At the HSE06 on r2SCAN geometries level, a Ga atom (bonded to 4 O at 1.83 to 1.85 Å) in Ga2O3 (amorphous) (melt-quench model no. 4, without defects) (remark: such values missed their lab check; a learned potential made the glass) shows a ⁷¹Ga QCC (C_Q) of 9.0 MHz. At the r²SCAN level, a Ga atom (with a share of the trapped electrons; neighbours O at 1.89, 1.96 and 1.96 Å; nearest metal Ga at 2.51 Å; 1.84 Å from the defect) at an O vacancy (charge 0; the missing O was bonded to 1 In and 2 Ga; nearest metals Ga at 1.6 Å, Ga at 1.8 Å, In at 2.3 Å, Zn at 2.9 Å and Zn at 3.0 Å) in InGaZnO4 (amorphous) (remark: such values missed their lab check; a learned potential made the glass) shows a ⁷¹Ga QCC (C_Q) of -26.3 MHz and an asymmetry ηQ of the quadrupole coupling tensor of 0.47. According to LAK on r2SCAN geometries, a Ga atom (bonded to 5 O at 1.89 to 1.97 Å) (the higher in coupling of 2 such) in non-crystalline Ga-Zn oxide of metal composition Ga:Zn = 5:1 (melt-quench model no. 1, without defects) (remark: such values missed their lab check; a learned potential made the glass) has a ⁷¹Ga QCC (C_Q) of 13.6 MHz. According to LAK on r2SCAN geometries, a Ga atom (bonded to 4 O at 1.78 to 1.91 Å) in amorphous In-Ga-Zn oxide (In:Ga:Zn = 1:3:6) (defect-free, quenched sample 2) (remark: such values missed their lab check; a learned potential made the glass) has a ⁷¹Ga QCC (C_Q) of 18.0 MHz. According to r²SCAN, a Ga atom (bonded to 5 O; 3.55 Å from the defect) at an O vacancy holding one H (charge +1; as H on metal; the missing O was bonded to 3 Ga and 1 Zn; nearest metals Ga at 1.8 Å, Ga at 2.2 Å, Ga at 2.3 Å, Zn at 2.3 Å and Ga at 2.9 Å) in amorphous InGaZnO_x (In/Ga/Zn molar ratio 1/3/2) (remark: such values missed their lab check; a learned potential made the glass; the sign means little, as η is near 1) has a ⁷¹Ga QCC (C_Q) of -5.5 MHz and an asymmetry ηQ of the quadrupole coupling tensor of 0.93.